DFT results

formula  symmetry  case  theory  result
Ta3C2  R-3m  -  r2SCAN meta-GGA  density ρ 14.82 g/cc; energy above the convex hull of competing phases 3 meV atom⁻¹; cohesive energy 8.48 eV atom⁻¹; density of states at the Fermi level 0.24 per eV per atom
fergusonite LuTaO4  C2/c  -  the study of doping limits (r2SCAN, against HSE06's band edges)  CBM energy minus n-type Fermi-level pinning energy 0.53 eV; p-type Fermi-level pinning energy above the valence-band maximum 1.24 eV
Cu24Ge7Se  Imm2  -  r2SCAN meta-GGA  compression modulus 138 GPa
BaHfGe3O9  P-6c2  -  r2SCAN meta-GGA  density ρ 5.16 g/cc; energy above the convex hull of competing phases 9 meV atom⁻¹; cohesive energy 5.74 eV atom⁻¹
RbCuTe  P4/nmm  (113) surface  r2SCAN+rVV10  surface energy γ 0.26 J/m²
Y7CmB16  P6/mmm  -  r2SCAN meta-GGA  volume per atom 12.2 Å3/atom
Sr3VO4N  P21/c  -  r2SCAN meta-GGA  density ρ 4.68 g/cc; energy above the convex hull of competing phases -23 meV atom⁻¹; cohesive energy 5.62 eV atom⁻¹
MgNb2CO2  P-3m1  -  r2SCAN meta-GGA  volume per atom 10.9 Å3/atom
Mg2Ge3O8  C2/m  -  HSE06 hybrid DFT  enthalpy of formation -2.06 eV atom⁻¹
PbSn(BO3)2  R-3  -  r2SCAN meta-GGA  volume per atom 12.1 Å3/atom
TcBr3  Pmmn  -  r2SCAN+rVV10  maximum local magnetic moment 1.01 μ_B; spontaneous magnetization 0.00 T; magnetic energy difference ΔE = E_other − EFM (lowest-energy other order) -33 meV per magnetic atom
WRu3  P-6m2  -  r2SCAN meta-GGA  density ρ 14.31 g/cc; energy above the convex hull of competing phases 131 meV atom⁻¹; cohesive energy 6.63 eV atom⁻¹; density of states at the Fermi level 0.98 per eV per atom